r²SCAN predicts that CsCl-type RbH has a shear modulus μ of 11.4 GPa and a modulus of elasticity of 27 GPa. r²SCAN+rVV10 gives Tl₂BaGeTe₄ (I-42m) a shear modulus μ of 5 GPa and a modulus of elasticity of 14 GPa. r²SCAN+U predicts that stillwellite-(Ce) (CeSiBO₅) has a shear modulus μ of 74 GPa and a modulus of elasticity of 191 GPa. r²SCAN predicts that Hf2Ni2Sn (P42/mnm) has a shear modulus μ of 77 GPa and a modulus of elasticity of 199 GPa. r²SCAN gives ilmenite-type MgSnO3 (R-3) a shear modulus μ of 85 GPa and a modulus of elasticity of 216 GPa. r²SCAN predicts that CaLa₄MgAg₄ (P4/m) has a shear modulus μ of 16 GPa and a modulus of elasticity of 43 GPa. r²SCAN gives NbNiSi (Pnma) a shear modulus μ of 104.1 GPa and a modulus of elasticity of 270 GPa. r²SCAN predicts that Re₃OsN (P6₃mc) has a shear modulus μ of 236 GPa and a modulus of elasticity of 594 GPa.